DFT results

r2SCAN+SOC run on β-Mn-type Mo3Al2C, vanadium at the Mo position, 1 of 12 replaced (remark: doubtful: it includes the strain energy of another functional's geometry) finished: substitution energy E_sub = -0.73 eV
DFT-HSE06 run on RbZn4P3 (R-3m, no. 166), Te at the P position (TeP) (4-fold site), 1 of 12 replaced finished: substitution energy E_sub = 0.34 eV
DFT (LDA) run on chalcopyrite cadmium tin diarsenide (I-42d, no. 122), Ga at the Cd position (GaCd), 1 of 8 replaced (remark: doubtful: it includes the strain energy of another functional's geometry) finished: substitution energy E_sub = -0.08 eV
DFT-HSE06 run on Ru5Rh2Al7 (P2/m, no. 10), Cu at the Ru position (CuRu) (site 2 of 3), 1 of 10 replaced finished: substitution energy E_sub = 0.16 eV
DFT-r2SCAN run on Zr3TiSb2As2 (P3m1), Ta substituting for Zr (site 2 of 3), 1 in 12 finished: substitution energy E_sub = 2.06 eV
DFT-HSE06 run on Ba3Sr4O7 (Immm), S substituting for O (site 4 of 4), 1 in 14 finished: substitution energy E_sub = 1.58 eV
DFT-PBEsol run on MnRh2Ga (P4/mmm, no. 123), In at the Ga position (InGa), 1 of 8 replaced finished: substitution energy E_sub = 0.97 eV
DFT-HSE06 run on RuIr3 (P4/mmm, no. 123), Pd at the Ir position (PdIr) (next to 8 Ir and 4 Ru), 1 of 24 replaced finished: substitution energy E_sub = 0.66 eV
DFT-r2SCAN run on M-type gadolinium orthotantalate (C2/c, no. 15), Na at the Ta position (NaTa), 1 of 4 replaced (remark: doubtful: the cell isn't fully relaxed) finished: substitution energy E_sub = 12.99 eV
vdW-DF2 run on CaAsSe3 (P1, no. 1), Si at the As position (SiAs) (site 1 of 2), 1 of 6 replaced (remark: doubtful: it includes the strain energy of another functional's geometry) finished: substitution energy E_sub = 0.25 eV
DFT-PBEsol run on SrCu2GeSe4 (Ama2, no. 40), B at the Ge position (BGe), 1 of 4 replaced finished: substitution energy E_sub = 0.83 eV
DFT-PBEsol run on Ba5Au2Bi (Fmmm), La substituting for Ba (14-fold site), 1 in 20 finished: substitution energy E_sub = 0.48 eV
rVV10 run on Ru2As3P (Pm, no. 6), Re at the Ru position (ReRu) (next to 5 As and 1 P), 1 of 8 replaced (remark: doubtful: it includes the strain energy of another functional's geometry) finished: substitution energy E_sub = 1.26 eV
DFT-PBEsol run on A15 Ta3Sn, Ni at the Sn position (NiSn), 1 of 8 replaced finished: substitution energy E_sub = 0.90 eV
r2SCAN+rVV10 run on AgZn2AlSe4 (I-42m, no. 121), Ni at the Al position (NiAl), 1 of 5 replaced (remark: doubtful: it includes the strain energy of another functional's geometry) finished: substitution energy E_sub = 2.78 eV
BLYP run on ferroelectric lithium metaniobate (R3c, no. 161), Ge at the Nb position (GeNb), 1 of 8 replaced (remark: doubtful: it includes the strain energy of another functional's geometry) finished: substitution energy E_sub = 7.28 eV
mBEEF run on Sc2IrAg (P4/mmm), In substituting for Ir, 1 in 8 (remark: doubtful: it includes the strain energy of another functional's geometry) finished: substitution energy E_sub = 0.74 eV
mBEEF run on Cd2GeAs4 (Pnma, no. 62), Mn at the Cd position (MnCd), 1 of 8 replaced (remark: doubtful: it includes the strain energy of another functional's geometry) finished: substitution energy E_sub = -0.04 eV
DFT-r2SCAN run on Ta2WMo (Fm-3m, no. 225), Mn at the Mo position (MnMo), 1 of 8 replaced finished: substitution energy E_sub = 0.54 eV
WC run on InAlAs2 (Amm2, no. 38), Pb at the In position (PbIn) (8-fold site), 1 of 12 replaced (remark: doubtful: it includes the strain energy of another functional's geometry) finished: substitution energy E_sub = 0.30 eV
DFT-PBEsol run on wurtz-stannite Cu2HgSiS4, Ru at the Si position (RuSi), 1 of 4 replaced finished: substitution energy E_sub = 2.09 eV
SevenNet-l3i5 (machine-learned potential) run on SmNi2Ge2 (I4/mmm), Ga substituting for Ge, 1 in 10 finished: substitution energy E_sub = 0.33 eV
optB86b-vdW run on Sn3Te4 (R-3m, no. 166), Bi at the Sn position (BiSn) (site 2 of 2), 1 of 12 replaced (remark: doubtful: it includes the strain energy of another functional's geometry) finished: substitution energy E_sub = 0.10 eV
DFT (LDA) run on TaW3S5Se3 (P3m1, no. 156), Sb at the W position (SbW) (site 1 of 3), 1 of 9 replaced (remark: doubtful: it includes the strain energy of another functional's geometry) finished: substitution energy E_sub = 4.74 eV
DFT-PBEsol run on Y2Pd5Si2 (P4/mmm, no. 123), Bi at the Si position (BiSi), 1 of 8 replaced finished: substitution energy E_sub = 2.21 eV
optB88-vdW run on A15 Nb3Pt (Pm-3n), Pb substituting for Nb, 1 in 24 finished: substitution energy E_sub = 1.75 eV
DFT-HSE06 run on EuCoGe3 (I4mm), Sb substituting for Ge (6-fold site), 1 in 15 (remark: doubtful: it includes the strain energy of another functional's geometry) finished: substitution energy E_sub = -0.02 eV
DFT (LDA) run on antiperovskite tetracobalt nitride, P at the N position (PN), 1 of 8 replaced (remark: doubtful: it includes the strain energy of another functional's geometry) finished: substitution energy E_sub = 1.04 eV
DFT-HSE06 run on B2 VRu (Pm-3m), Zr substituting for V, 1 in 16 finished: substitution energy E_sub = -0.42 eV
DFT-r2SCAN run on Nb6MoSn (Pm-3, no. 200), As at the Sn position (AsSn), 1 of 4 replaced finished: substitution energy E_sub = -0.69 eV
r2SCAN+SOC run on Y3Rh9Sn3Si2 (P-62m, no. 189), Lu at the Y position (LuY), 1 of 6 replaced (remark: doubtful: it includes the strain energy of another functional's geometry) finished: substitution energy E_sub = -0.03 eV
r2SCAN+SOC run on Nb2GaC (niobium gallium carbide) (R-3m, no. 166), Cd at the Ga position (CdGa), 1 of 7 replaced finished: substitution energy E_sub = 0.60 eV